Calculations on Li2NiO3 (C2/m) with a learned potential, at 300 K with vibrations, on a structure that the potential relaxed and DFT didn't yield a volume at 300 K with vibrations by a learned potential of 8.01 Å³ per atom.

With a learned potential, at 300 K with vibrations, on a structure that the potential relaxed and DFT didn't, we obtain for LiNi2Ga3 (Immm) a volume at 300 K with vibrations by a learned potential of 12.63 Å³ per atom.

Calculations on ErMgGa3 (Imma) with a learned potential, at 300 K with vibrations, on a structure that the potential relaxed and DFT didn't yield a volume at 300 K with vibrations by a learned potential of 19.36 Å³ per atom.

Calculations on Sc2Zr3Sn3B (P6_3/mcm) with a learned potential, at 300 K with vibrations, on a structure that the potential relaxed and DFT didn't yield a volume at 300 K with vibrations by a learned potential of 20.16 Å³ per atom.

With a learned potential, at 300 K with vibrations, on a structure that the potential relaxed and DFT didn't, we obtain for Ca2Y2Sb3 (I2_13) a volume at 300 K with vibrations by a learned potential of 28.64 Å³ per atom.

Calculations on K2Na7Lu3Si6O21 (P63/m) with a learned potential, at 300 K with vibrations, on a structure that the potential relaxed and DFT didn't yield a volume at 300 K with vibrations by a learned potential of 13.78 Å³ per atom.

Calculations on MoZn9 (R-3m) with a learned potential, at 300 K with vibrations, on a structure that the potential relaxed and DFT didn't yield a volume at 300 K with vibrations by a learned potential of 14.86 Å³ per atom.